{"compound": "amorphous HfO2 at an OH density of 6.7 per nm² with adsorbed Mo(cht)(CO)2*, formed by loss of CO from Mo(cht)(CO)3", "system": "reaction Mo(cht)(CO)2* + H2 → MoH(cht)(CO)2* + H* (with that H on an atom that held the fragment, with further changes of bonds), 1.19 nm² periodic slab, gas held at 10 Pa", "method": "transition-state theory on rev-vdW-DF2//r²SCAN+rVV10", "remark": "not checked against measurements; one patch of a glass that a learned potential made; other bonds change too; the precursor's own reaction is doubtful; the reference surface relaxed to a lower form; the saddle may be that of another motion; the surface rearranged as it relaxed; with estimated vibrations", "log10 of the rate constant from the adsorbed state in s⁻¹ at 250 °C": 2.7}